Task: estimate the r2SCAN+rVV10 result for a (114)-oriented surface of tetragonal BeCdTe2 (I-42d).
Answer: E_surf 0.60 J/m²